First-principles data

## Sc2MoSi2 (P4/mbm), (100) surface, 10.0 Å film
MS1 results
remark: doubtful: it includes the strain energy of another functional's geometry
specific surface energy: 2.28 J m⁻²

## hexagonal niobium manganese arsenide NbMnAs (P-62m, no. 189), (10-10) face, 16.7 Å thin film
PET-OMat-S (machine-learned potential) results
remark: not the ground state
specific surface energy: 1.75 J m⁻²

## tetragonal Zn-Al compound Zn7Al (I4/mmm, no. 139), (100) face, 7.7 Å thin film
HSE06 hybrid DFT results
remark: doubtful: it includes the strain energy of another functional's geometry
specific surface energy: 0.99 J m⁻²

## orthorhombic InGa2N2As (Imm2, no. 44), (010) face, 7.3 Å thin film
DFT (PBEsol) results
specific surface energy: 0.80 J m⁻²

## tetragonal hafnium tantalum germanide HfTaGe (P4/nmm, no. 129), (101) face, 10.2 Å thin film
DFT (PBEsol) results
specific surface energy: 2.91 J m⁻²

## tetragonal vanadium selenide V5Se4 (I4/m, no. 87), (110) face, 19.5 Å thin film
DFT (PBEsol) results
specific surface energy: 0.74 J m⁻²

## tetragonal Zr-Ru-Fe compound Zr3RuFe2 (P4/mmm, no. 123), (101) face, 6.0 Å thin film
PET-OMat-S (machine-learned potential) results
specific surface energy: 2.24 J m⁻²

## monoclinic palladium copper germanide Pd6Cu2Ge (C2/m, no. 12), (100) face, 8.0 Å thin film
HSE06 hybrid DFT results
remark: doubtful: it includes the strain energy of another functional's geometry
specific surface energy: 1.43 J m⁻²

## orthorhombic Ba-Ca-Hg-Bi compound BaCaHgBi2 (Cmc21, no. 36), (110) face, 9.4 Å thin film
vdW-DF-cx results
remark: doubtful: it includes the strain energy of another functional's geometry
specific surface energy: 0.71 J m⁻²

## trigonal cesium rhodium selenide CsRhSe2 (P-3m1, no. 164), (11-20) face, 7.7 Å thin film
vdW-DF2 results
specific surface energy: 0.39 J m⁻²

## monoclinic Ta-Ni-Ga compound TaNi4Ga (C2/m, no. 12), (010) face, 15.5 Å thin film
HSEsol results
remark: doubtful: it includes the strain energy of another functional's geometry
specific surface energy: 2.62 J m⁻²

## monoclinic cadmium zinc sulfide CdZn2S3 (Cc, no. 9), (010) face, 5.9 Å thin film
Stillinger-Weber (force field) results
specific surface energy: 1.06 J m⁻²

## ScAuZnAl (F-43m), (110) surface, 11.4 Å film
r2SCAN meta-GGA results
specific surface energy: 1.13 J m⁻²

## NbWMo4 (Cmm2), (100) surface, 4.7 Å film
r2SCAN meta-GGA results
specific surface energy: 3.49 J m⁻²

## trigonal magnesium beryllium phosphide MgBe2P2 (P-3m1, no. 164), (11-20) face, 7.3 Å thin film
HSE06 hybrid DFT results
specific surface energy: 0.92 J m⁻²

## Ta3NbC (C2/m), (110) surface, 12.5 Å film
r2SCAN+SOC results
remark: doubtful: it includes the strain energy of another functional's geometry
specific surface energy: 3.27 J m⁻²

## orthorhombic In-Au-Sn compound InAu3Sn (Pmmn, no. 59), (100) face, 11.1 Å thin film
PET-OMat-S (machine-learned potential) results
specific surface energy: 0.50 J m⁻²

## Zr6PdIn (I4/mmm), (100) surface, 11.0 Å film
WC results
remark: doubtful: it includes the strain energy of another functional's geometry
specific surface energy: 1.79 J m⁻²

## CaFeC (P4/nmm), (101) surface, 12.6 Å film
optB86b-vdW results
remark: doubtful: it includes the strain energy of another functional's geometry
specific surface energy: 1.54 J m⁻²

## tetragonal CaMoO4 (calcium molybdate) (I41/amd, no. 141), (110) face, 5.2 Å thin film
r2SCAN meta-GGA results
specific surface energy: 0.57 J m⁻²

## hexagonal Co-Cu-Sn compound CoCuSn2 (P-6m2, no. 187), (11-20) face, 4.0 Å thin film
HSE06 hybrid DFT results
remark: doubtful: it includes the strain energy of another functional's geometry
specific surface energy: 1.07 J m⁻²

## orthorhombic Ca-Pt-Au compound Ca2PtAu (Amm2, no. 38), (010) face, 3.9 Å thin film
PET-OMat-S (machine-learned potential) results
specific surface energy: 0.70 J m⁻²

## tetragonal ordered Sr0.5Ca2.5Mg2 (P4/mmm, no. 123), (110) face, 5.6 Å thin film
r2SCAN meta-GGA results
specific surface energy: 0.54 J m⁻²

## hexagonal Mg-Rh-Bi compound Mg6RhBi2 (P-62m, no. 189), (10-10) face, 21.1 Å thin film
DFT (PBEsol) results
specific surface energy: 0.51 J m⁻²

## tetragonal Mo-Cr compound MoCr8 (I4/mmm, no. 139), (101) face, 8.1 Å thin film
PET-OMat-S (machine-learned potential) results
specific surface energy: 3.28 J m⁻²

## tetragonal Ti-Pt compound Ti3Pt5 (P4/mmm, no. 123), (110) face, 4.7 Å thin film
HSE06 hybrid DFT results
remark: doubtful: it includes the strain energy of another functional's geometry
specific surface energy: 1.66 J m⁻²

## tetragonal Y-Ru-Pt compound Y4RuPt3 (P4/mmm, no. 123), (110) face, 12.1 Å thin film
PET-OMat-S (machine-learned potential) results
specific surface energy: 1.09 J m⁻²

## orthorhombic europium iron oxide EuFeO3 (Pnma, no. 62), (100) face, 10.7 Å thin film
DFT (PBEsol) results
remark: not the ground state
specific surface energy: 1.08 J m⁻²

## tetragonal Y-Rh-Bi compound YRhBi2 (P4/nmm, no. 129), (100) face, 6.8 Å thin film
DFT-LDA results
remark: doubtful: it includes the strain energy of another functional's geometry
specific surface energy: 0.94 J m⁻²

## orthorhombic Hg3STe2 (Cmc21, no. 36), (100) face, 20.0 Å thin film
DFT (PBEsol) results
specific surface energy: 0.15 J m⁻²

## trigonal Co-Cu-In compound CoCu3In6 (P3m1, no. 156), (11-20) face, 8.9 Å thin film
DFT (PBEsol) results
specific surface energy: 0.82 J m⁻²

## orthorhombic Ag-In-Bi compound AgInBi (Immm, no. 71), (001) face, 11.7 Å thin film
DFT (PBEsol) results
specific surface energy: 0.77 J m⁻²